DFT results

Crystal; Symmetry; Method; Result
AlN2Y3; P6_3/mmc, #194; r²SCAN; "average QTAIM atomic volume of Y 14.8 Å^3; average QTAIM atomic volume of Al 33.3 Å^3; average QTAIM atomic volume of N 16.3 Å^3"
Pd2PtSn4; C2/m, #12; r²SCAN; "average QTAIM atomic volume of Pd 20.3 Å^3; average QTAIM atomic volume of Pt 22.9 Å^3; average QTAIM atomic volume of Sn 21.4 Å^3"
GeLa2Si3Zn4; P-4m2, #115; r²SCAN; "average QTAIM atomic volume of La 22.2 Å^3; average QTAIM atomic volume of Zn 15.4 Å^3; average QTAIM atomic volume of Ge 20.6 Å^3; average QTAIM atomic volume of Si 21.5 Å^3"
YRh2Sn; P63/mmc; r²SCAN; "average QTAIM atomic volume of Y 14.8 Å^3; average QTAIM atomic volume of Rh 21.1 Å^3; average QTAIM atomic volume of Sn 20.4 Å^3"
GaRuY4; C2/c, #15; r²SCAN; "average QTAIM atomic volume of Y 21.7 Å^3; average QTAIM atomic volume of Ru 32.5 Å^3; average QTAIM atomic volume of Ga 39.8 Å^3"
ordered Ta0.5Nb0.5O2; C2/m, #12; r²SCAN; "average QTAIM atomic volume of Ta 10.0 Å^3; average QTAIM atomic volume of Nb 11.9 Å^3; average QTAIM atomic volume of O 14.4 Å^3"
Sr2ZnGe2Si; P63/mmc; r²SCAN; "average QTAIM atomic volume of Sr 19.8 Å^3; average QTAIM atomic volume of Zn 19.9 Å^3; average QTAIM atomic volume of Ge 28.6 Å^3; average QTAIM atomic volume of Si 30.1 Å^3"
C7H12N2O2; P-1; r2SCAN+rVV10; "average QTAIM atomic volume of C 7.4 Å^3; average QTAIM atomic volume of H 5.7 Å^3; average QTAIM atomic volume of O 16.9 Å^3; average QTAIM atomic volume of N 13.7 Å^3"
ErGeLi; P-62m, #189; r²SCAN; "average QTAIM atomic volume of Li 3.5 Å^3; average QTAIM atomic volume of Er 18.1 Å^3; average QTAIM atomic volume of Ge 37.5 Å^3"
Na3S8Tm3Zr; R-3m, #166; r²SCAN; "average QTAIM atomic volume of Na 9.3 Å^3; average QTAIM atomic volume of Tm 14.2 Å^3; average QTAIM atomic volume of Zr 12.4 Å^3; average QTAIM atomic volume of S 32.4 Å^3"
Eu4FNa5O16Si4; I-4, #82; r²SCAN; "average QTAIM atomic volume of Na 8.8 Å^3; average QTAIM atomic volume of Eu 14.4 Å^3; average QTAIM atomic volume of Si 2.8 Å^3; average QTAIM atomic volume of O 15.8 Å^3; average QTAIM atomic volume of F 12.3 Å^3"
CdF3H; P2_1/c, #14; r²SCAN; "average QTAIM atomic volume of Cd 13.6 Å^3; average QTAIM atomic volume of H 0.8 Å^3; average QTAIM atomic volume of F 13.3 Å^3"
Ca5ClCr3O12; P6_3, #173; r2SCAN+U; "average QTAIM atomic volume of Ca 12.2 Å^3; average QTAIM atomic volume of Cr 7.7 Å^3; average QTAIM atomic volume of Cl 30.0 Å^3; average QTAIM atomic volume of O 15.5 Å^3"
W4Mo3; C2/m; r²SCAN; "average QTAIM atomic volume of W 16.4 Å^3; average QTAIM atomic volume of Mo 15.0 Å^3"
GeNi2Zn3; Fd-3m, #227; r²SCAN; "average QTAIM atomic volume of Ni 12.2 Å^3; average QTAIM atomic volume of Zn 13.2 Å^3; average QTAIM atomic volume of Ge 13.7 Å^3"
Bi5Ca8Sb; I-4, #82; r2SCAN+rVV10; "average QTAIM atomic volume of Ca 15.7 Å^3; average QTAIM atomic volume of Bi 52.2 Å^3; average QTAIM atomic volume of Sb 50.9 Å^3"